* trigonal B₃InN₃Sb₂ScTe₆ (P3, No. 143): r2SCAN with spin-orbit coupling spin splitting at the valence edge in r2SCAN 77 meV, spin splitting at the conduction edge in r2SCAN 279 meV, linear coefficient of the conduction edge's spin splitting in r2SCAN 1.67 eV Å, share of Rashba's pattern in the conduction edge's spins in r2SCAN 100 %, share of the conduction edge's spins on one axis in r2SCAN 50 %